DFT results

RPBE on rescaled r2SCAN geometries predicts that S bound to the N vacancy in cubic tungsten mononitride (WN) [Pm-3m, No. 221] (remark: not checked against measurements; the lowest interstitial has a host atom off its site, which may take a high barrier to reach; in the undisturbed crystal it would dissolve less, bind to vacancies more strongly and perhaps move faster) has a log10 of the vacancy concentration per host atom required to trap 50% of the S at 100 °C of -45.2, a log10 of the vacancy concentration per host atom required to trap 50% of the S at 400 °C of -24.9 and a log10 of the vacancy concentration per host atom required to trap 50% of the S at 800 °C of -15.5.